Simulation summary

Compound & Space group & System & Method & Remark & Result \\
\hline
amorphous indium gallium zinc oxide with an atomic ratio of In:Ga:Zn = 2:3:1 & - & O atom (bonded to 3 Ga; 2.59 Å from the defect) at an O vacancy (charge +2; the missing O was bonded to 2 Ga and 1 Zn; nearest metals Ga at 1.7 Å, Ga at 2.3 Å, Zn at 2.5 Å, Ga at 3.4 Å and Zn at 3.7 Å) & r²SCAN & such values missed their lab check; a learned potential made the glass; includes a lasting rearrangement of the glass & quadrupole coupling C_Q of ¹⁷O 5.93 MHz; field-gradient asymmetry η 0.65 \\
Si solute at the Σ19(331)[1-10] STGB in fcc Al & - & Al-site substitution, solute areal density 2.88 nm⁻² & r²SCAN + Landauer transport & this method missed its lab check on pure metals' clean boundaries; may not be converged & specific resistance added to the clean boundary's 0.010 fΩ m²; specific resistance 0.384 fΩ m²; mean electron reflection probability 34.5 %; Landauer conductance per area 0.8996 ×10¹⁵ S/m² \\
OH/H-terminated GaAs(110) (one OH on each surface Ga, one H on each surface As) & - & gain peak (mostly the umbrella of CH3 bonded to Si) in the infrared difference spectrum (after less before, reacting groups only, field normal to the surface, 20 cm-1 line width) of the step O-H* + SiMe3(NMe2) → O-SiMe3* + HNMe2, supercell cross-section 1.4 nm² & r²SCAN+rVV10 & the product may have lower forms & harmonic wavenumber 1265 cm-1 \\
wurtzite GaN & - & substitutional indium impurity at the gallium site next to a substitutional manganese impurity at the gallium site (InGa–MnGa), charge +2, spin 1, about C1 symmetry, nucleus: Ga with 4 N at 1.92 to 2.05 Å, 3.21 Å from the atom with the most spin & r²SCAN on HSE06 geometries & the isotropic part lacks core polarization; in a test radical the isotropic part was over 25% off the all-electron value & isotropic ⁶⁹Ga hyperfine coupling a 26.4 MHz; axial ⁶⁹Ga hyperfine coupling b (A∥ = a + 2b) 2.19 MHz \\
HfO2(-111) (monoclinic, hydroxylated, 2.3 terminal OH nm⁻² + 2.3 bridging OH nm⁻²) & - & C atom (bonded to 2 H, C and Ru) of intact adsorbed RuCpEt(CO)2, surface coverage 0.76 nm⁻² & r²SCAN ΔSCF on r²SCAN+rVV10 geometries & its lab check passed, but had no case like this & core-level C 1s binding energy (from the vacuum level of the adsorbate-free surface, calibrated to one measured line) 289.17 eV \\
4H-SiC & P6_3mc & carbon on the silicon site next to a substitutional gallium impurity at the silicon site (CSi–GaSi), 4H polytype, charge -1, on the Si site with 4 C at 1.89 to 1.90 Å and the Si site with 4 C at 1.88 to 1.89 Å, atom: C with 3 Si at 1.83 to 1.84 Å and 1 Ga at 1.98 Å, 2.0 Å from the defect & r²SCAN & - & Bader charge of C (ground state) -2.57 e; change in the Bader charge of C (from the perfect crystal) 0.20 e \\
O vacancy close to the GaN(0001)/HfO2 interface & - & 3.3 Å deep in a-HfO2 on Ga-face GaN (0001), interface 1, 4 Hf neighbours & HSE06 & one site in one model; one charge is only metastable; the defect moves or rebonds away from this site; a lower structure may be missing; this method missed its lab check & transition level above valence band of GaN (+2/+1) 5.74 eV; transition level below conduction band of GaN (+2/+1) -2.53 eV; transition level above valence band of amorphous HfO2 (+2/+1) 6.63 eV; transition level below conduction band of amorphous HfO2 (+2/+1) -1.07 eV \\
•N≡Ga3 dangling bond with an added F, near the interface of SiO2 on polar-face Al0.25Ga0.75N & - & 1.1 Å inside Al0.25Ga0.75N from interface 2, SiO2/Al0.25Ga0.75N on the (000-1) N face & r²SCAN & one site in one model; shallow levels aren't counted; a lower structure may be missing; the passivant doesn't stay bonded at the defect; the defect moves or rebonds away from this site; the carrier is trapped on other atoms nearby & stable charge with the Fermi level at the VBM of Al0.25Ga0.75N 1 e; stable charge with the Fermi level at the CBM of Al0.25Ga0.75N -2 e \\
N vacancy near the interface of a Si3N4 layer on the polar faces of GaN & - & a-Si3N4/GaN(0001) Ga-face, interface 1, 1.2 Å into the a-Si3N4 & HISS & one site in one model; a metastable level in HSE06; the glass itself may hold the carrier; the same calculation in HSE06 missed its lab check & transition level above valence band of GaN (+2/+1) 0.92 eV \\
adsorbate-free Cu (111) facet & - & Cl atom (bonded to Al, and to Cu of the surface; one of 2 alike) of intact adsorbed AlMeCl2, surface coverage 1.14 nm⁻² & PBEsol ΔSCF on r²SCAN+rVV10 geometries & its lab check passed, but had no case like this & core-level Cl 2p3/2 binding energy (from the Fermi level, calibrated to one measured line) 198.58 eV \\
niobium cluster (n = 6) on a bare alpha-phase Al2O3(0001) substrate & - & most stable structure located, not reacted with the substrate & PBEsol & the same calculation in r2SCAN+rVV10 missed its lab check; the program warned about an electronic state & binding energy per atom against free atoms (positive if bound) 5.73 eV \\
As vacancy near the pseudomorphic In0.5Ga0.5P/GaAs(001) interface & - & 7.7 Å from the interface 1 plane, in GaAs, coordinated to 4 Ga & HSE06 & one site in one model; this method missed its lab check & isotropic Ga-69 hyperfine coupling of the atom with the most spin (charge state +2) 217.0 MHz \\
a-HfO2/a-Al2O3 stack & - & Al atom (bonded to 3 O at 1.78 to 1.80 Å and 1 Al at 2.70 Å; 1.5 Å from the defect's centre; 5.6 Å into the amorphous Al2O3 from the interface) at an O vacancy (charge 0; 4.2 Å into the amorphous Al2O3 from the interface) in a stack & HSE06 & one small model of the interface & intrinsic-atomic-orbital (IAO) charge of Al (ground state) 0.92 e \\
A-La2O3 & - & substitutional silicon impurity at the lanthanum site next to a substitutional zirconium impurity at the lanthanum site (SiLa–ZrLa), charge +1, spin 1/2, about Cs symmetry, nucleus: O with 5 La at 2.45 to 2.89 Å, 3.31 Å from the atom with the most spin, mean of 2 alike & r²SCAN on HSE06 geometries & this charge is never the stable one; in a test radical the isotropic part was over 25% off the all-electron value & isotropic ¹⁷O hyperfine coupling a -7.24 MHz; axial ¹⁷O hyperfine coupling b (A∥ = a + 2b) -1.49 MHz \\
amorphous In-Zn-O with In:Zn = 1:5 & - & O atom (of a hydroxyl; neighbours Zn at 1.94 Å (which has 4 O), In at 2.02 Å (4 O); H at 1.025 Å; 1.02 Å from the defect) at an O vacancy holding two H (charge +2; as one H on metal and a hydroxyl; the missing O was bonded to 2 In and 2 Zn; nearest metals Zn at 1.9 Å, Zn at 1.9 Å, In at 2.6 Å, In at 2.9 Å and Zn at 3.3 Å) & r²SCAN & such values missed their lab check; a learned potential made the glass & quadrupole coupling C_Q of ¹⁷O 7.09 MHz; field-gradient asymmetry η 0.27 \\
hydroxylated α-cristobalite SiO2(101) (single silanols, 4.9 OH/nm²) & - & reaction O-AlCl(OH)* + H2O → O-Al(OH)2* + HCl (co-reactant's ligand exchange; following O-H* + AlCl3 → O-AlCl2* + HCl and then O-AlCl2* + H2O → O-AlCl(OH)* + HCl; the grafted Al is bonded to one O and one OH of the surface), slab area 1.63 nm² per cell & HSE06-D3(BJ)//r²SCAN+rVV10 & not checked against measurements & adsorption energy before reaction (negative if bound) -0.93 eV; reaction energy (from the separated reactants to the separated products) 0.42 eV; reaction energy (from the separated reactants to the adsorbed products, before desorption) -0.14 eV; desorption energy of the gaseous product 0.56 eV \\